Calculated properties

Task: estimate the r²SCAN-L result for ordered BaCa2PSb0.5As0.5 in I4mm.
Answer: hole mass (harmonic mean over directions) 1.715 m_e and energy of mixing from BaCa2PSb and BaCa2PAs in the P4mm structure 1.531 meV/atom

Task: estimate the PET-OMAD-S (machine-learned potential) result for LuScIn2N4 in P2/m.
Answer: shear modulus (Hill average) 107.1 GPa, Young's modulus (Hill average) 270.9 GPa, Poisson's ratio (Hill average) 0.265, longitudinal speed of sound in a polycrystal 6.252 km/s, transverse speed of sound in a polycrystal 3.537 km/s and elastic Debye temperature 507.9 K

Task: estimate the DD-r²SCANH result for Cd2SnO4 in Pbam (-2.4% biaxial strain in the (100) plane).
Answer: theoretical band gap 2.98 eV

Q: What does MACE-MPA-0 (machine-learned potential) give for Rb2RuO2Cl4 in I4/mmm?
A: The energy of formation is -1.31 eV per atom.

Task: estimate the PBEsol result for MnAlPb in I4mm.
Answer: net moment 1.02 μB per atom

Q: What does PBEsol+SOC give for KBaV2O6 in Fm-3m (on the lattice of KBaTa2O6)?
A: The net moment is 0.00 μB per atom.

In experiments on unstrained TiO2 (anatase, I41/amd), the smallest direct gap is 3.5 eV.
Task: estimate the r2SCAN result for anatase TiO2 (+1.5% uniaxial strain along [100], other dimensions held).
Answer: theoretical smallest direct gap 2.810 eV

Q: What does PET-MAD-S 1.6 (machine-learned potential) give for ZrS in P4/nmm (remark: doubtful: it relaxed to a cell whose proportions differ from the given one's by over 8%)?
A: The energy of formation is -1.71 eV per atom.

Task: estimate the PBEsol result for TiTaWGa in F-43m (on the lattice of TiTaWAl).
Answer: theoretical band gap 0.00 eV

Task: estimate the r²SCAN0 result for ScAl3Si2O10 in Pnn2.
Answer: theoretical smallest direct gap 7.911 eV

Q: What does PBEsol give for CdZnGeSe4 in I-4 (remark: doubtful)?
A: The hole mass (harmonic mean over directions) is 0.242 m_e.

Task: estimate the MACE-MPA-0 (machine-learned potential) result for Mo2CrMn3 in R-3m.
Answer: elastic constant C44 88.31 GPa, Poisson's ratio (Hill average) 0.314, longitudinal speed of sound in a polycrystal 6.059 km/s, transverse speed of sound in a polycrystal 3.153 km/s and elastic Debye temperature 448.8 K

Task: estimate the PET-OMAD-S (machine-learned potential) result for V4Au in I4/m.
Answer: bulk modulus 187 GPa

Q: What does PET-OMat-S (machine-learned potential) give for FePtNi2 in F222?
A: The volume is 12.3 Å³ per atom.

Q: What does SOGGA11 give for Ta4C2PS in P-6m2 (on the lattice of V4C2PS)?
A: The density of states within about 0.2 eV of the Fermi level is 0.342 states/eV per atom.

Q: What does LDA give for filled β-cristobalite-type CsTaN2 in Fd-3m?
A: The bulk modulus is 115 GPa.

Q: What does PBEsol give for ZrNiGe2 in P4/nmm?
A: The theoretical band gap is 0.00 eV.

Task: estimate the OFR2 result for GaAlNAs in P2221 (remark: doubtful: the average over energy may be far from the value at the Fermi level itself, and can even change the other way).
Answer: density of states within about 0.2 eV of the Fermi level 0.167 states/eV per atom

Task: estimate the r2SCAN result for Ti4Ga3 in P6/mmm.
Answer: theoretical band gap 0.00 eV

Q: What does SOGGA11 give for orthorhombic NiGe in Pnma (+3% uniaxial strain along [010]) (remark: doubtful)?
A: The energy relative to the unstrained cell is 2.275 meV/atom.

Q: What does PET-OMat-S (machine-learned potential) give for TiTa2V3N6 in P3m1?
A: The lowest optical phonon at the zone centre (negative if imaginary) is 72.49 cm⁻¹.

Task: estimate the r2SCAN result for ZrTaMo2 in Fm-3m.
Answer: volume 17.5 Å³ per atom

Q: What does PBEsol give for TaIrRhZn in I-4m2?
A: The elastic constant C13 is 228.3 GPa, the elastic constant C33 is 359.3 GPa, the elastic constant C44 is 128.8 GPa, the Poisson's ratio (Hill average) is 0.331, the longitudinal speed of sound in a polycrystal is 5.022 km/s and the transverse speed of sound in a polycrystal is 2.525 km/s.

Task: estimate the r2SCAN result for ordered Mg0.25Cd0.5Hg0.25S in Pm (+2.4% uniaxial strain along [001]).
Answer: lowest optical phonon at the zone centre (negative if imaginary) 28.10 cm⁻¹, mean electronic relative permittivity 5.475 and long-wavelength refractive index (mean over directions) 2.340